The (101) surface of Sc2Zr2N3 in C2/m was studied in DFT (r2SCAN), where its surface energy σ equals 1.6 J/m^2.
Within DFT (r2SCAN), the (201) surface plane of monoclinic B1 Li1 O6 Si2 in #5 is found to have a surface energy σ of 1.0 J/m^2.
The (100) surface plane of triclinic Ge8 Se24 Si3 Zr1 in #1 was studied in r2SCAN+rVV10, where its surface energy σ equals 0.5 J/m^2.
The (21-30) surface plane of hexagonal Ga1 Zr2 in #194 was studied in DFT (r2SCAN), where its surface energy σ equals 1.8 J/m^2.
Within DFT (r2SCAN), the (170) surface of WGaB in Cmcm is found to have a surface energy σ of 1.7 J/m^2.
The (031) surface of Zn24S23 in Pm was studied in DFT (r2SCAN) (remark: may be polar), where its surface energy σ equals 0.7 J/m^2.
The (111) surface plane of cubic Ba1 La2 O4 in #227 was studied in DFT (r2SCAN) (remark: perhaps lowered by a distortion), where its surface energy σ equals 0.9 J/m^2.
Within DFT (r2SCAN), the (110) surface plane of tetragonal Ga1 Ge2 Ir2 in #116 is found to have a surface energy σ of 1.0 J/m^2.